r2SCAN+rVV10 predicts that Re on Hf's site in 1T-HfS2 (P-3m1) has a nearest-neighbour distance dNN of Re (neighbour: S), charge +2 of 2.23 Å, a magnitude of the Re displacement from its lattice site for defect charge +2 of 0.36 Å, a nearest-neighbour distance dNN of Re (neighbour: S), charge +1 of 2.36 Å, a magnitude of the Re displacement from its lattice site for defect charge +1 of 0.13 Å, a nearest-neighbour distance dNN of Re (neighbour: S), charge 0 of 2.46 Å and a magnitude of the Re displacement from its lattice site for defect charge 0 of 0.01 Å.

HSE06-D3(BJ)//r2SCAN+rVV10 gives the etch reaction LiF(s) + 2 PEt3(g) → LiF(PEt3)2(g) of bulk LiF (Fm-3m) (remark: only r2SCAN+rVV10 has a lab check's verdict) a ΔE_overall per atom removed of 1.57 eV.

r2SCAN ΔSCF predicts that an O atom (neighbours Ga at 1.82 Å (which has 4 O), Ga at 1.91 Å (4 O), Ga at 1.92 Å (4 O); 1.72 Å from the defect) at an O vacancy (charge +2; the missing O was bonded to 2 Ga and 1 Zn; nearest metals Ga at 1.8 Å, Zn at 2.3 Å, Ga at 2.4 Å, Ga at 3.1 Å and Ga at 3.1 Å) in a-GaZnO (Ga:Zn = 2:1) (remark: not checked against measurements; a learned potential made the glass; without the cell's charged background, about 0.2 eV higher per unit of positive charge) has a ΔBE(O 1s) relative to the O mean in the defect-free film of 0.93 eV.

HSE06 predicts that a Sc dopant on a Hf site in ferroelectric orthorhombic HfO₂ (charge 0, spin 1/2, about C1 symmetry, nucleus: Sc with 7 O at 2.11 to 2.31 Å, part of the defect, 2.16 Å from the atom with the most spin) (remark: transition-metal guests' couplings missed their lab check; a lower, rearranged state exists; the electron may be partly the host's own) has a smallest-magnitude principal value of the ⁴⁵Sc hyperfine tensor of -14.1 MHz, a ⁴⁵Sc A-tensor principal component of intermediate magnitude of -14.4 MHz, a largest-magnitude principal ⁴⁵Sc HFCC of -15.2 MHz and a core-polarization contribution to the ⁴⁵Sc isotropic hyperfine coupling constant of 1.46 MHz.

DD-r2SCAN gives a vacancy on the Zn sublattice neighboring an Al dopant on a Zn site in InGaZnO₄ (P2/m) (cation-ordered structure, total magnetic moment 1 μB for q = +2 and 0 μB for q = +1) (remark: one charge is never the lowest (negative U); such barriers missed their lab check, and real ones can be far lower) a classical electron capture barrier at charge +2 from the configuration coordinate diagram of 0.11 eV, a ΔEb for e⁻ capture (Marcus), initial charge state +2 of 0.14 eV and a Marcus barrier for valence-band hole capture by the +1 charge state of 0.00 eV.

DD-r2SCAN predicts that a vacancy on the As sublattice neighboring a S dopant on an As site in GaAs (net magnetization 1 μB (q = +1), 0 μB (q = 0)) (remark: one charge is never the lowest (negative U); such values missed their lab check) has a reorganization energy in charge state 0, from the optimized geometry of charge state +1 of 0.33 eV.

HSE06 ΔSCF on r2SCAN+rVV10 geometries predicts that a Si atom (bonded to 2 H and 2 N) of intact adsorbed SiH2(NHtBu)2 on bare Si(100) in the p(2×2) buckled-dimer reconstruction (areal coverage of 0.42 per square nanometer) (remark: not checked against measurements; at best metastable, as a reacted form is lower) has a core-level Si 2p3/2 binding-energy shift (relative to Si bonded to 2 H and 2 N in gaseous SiH2(NHtBu)2) of 0.20 eV.

transition-state theory on r2SCAN+rVV10 gives a single Hf adatom on Ir(111) (remark: this method missed its lab check on barriers) a rate constant k_hop(25 °C) per path, easiest direction of 38000 s⁻¹, a rate constant k_hop(100 °C) per path, easiest direction of 1.4e+06 s⁻¹, a rate constant k_hop(250 °C) per path, easiest direction of 8.1e+07 s⁻¹ and a rate constant k_hop(400 °C) per path, easiest direction of 7.7e+08 s⁻¹.

r²SCAN gives Al on Hf's site next to Y on Zr's site in HfZrO4 (Pc) (polar orthorhombic phase, Hf and Zr in alternate (001) planes, charge -2, atom: Y with 8 O at 2.13 to 3.04 Å, part of the defect) a net Bader charge on Y in the ground state of 2.24 e.

HSE06 gives an Al atom (bonded to 5 O at 1.75 to 1.98 Å; 2.5 Å from the defect's centre; 2.0 Å into the amorphous Al2O3 from the interface) at an O vacancy with added 2 H (charge +2; 1.0 Å into the amorphous Al2O3 from the interface) in a stack of Al₂O₃-on-silicon system with (001) substrate orientation (remark: one small model of the interface; includes a wider rearrangement of the stack; the passivant doesn't stay bonded at the defect) a ground-state intrinsic atomic orbital (IAO) charge on the aluminum atom of 1.29 e.

HSE06 predicts that interstitial Cr in rutile GeO₂ (P4₂/mnm) (lowest-energy structure on the migration pathway) (remark: a rival form or path lies close; not checked against measurements) has a relaxation volume for q = +3, EF at the VBM of 19.7 Å3 and a charge-state +3 relaxation volume, Fermi level pinned to the conduction band edge of 45.0 Å3.

PBEsol on r2SCAN geometries predicts that vacancy-mediated Re diffusion in NbAl₃ (I4/mmm) (starting pair Re_Al–V_Al, lowest pair with Re at Nb's site, elemental or spontaneous-vacancy rich limits, no competing compounds) (remark: the same calculation in r2SCAN missed its lab check; an upper bound; diffusion in real samples may be far faster) has a Q with thermal equilibrium vacancies (Nb-rich limit) of 2.44 eV and a Q with thermal equilibrium vacancies (Al-rich limit) of 3.00 eV.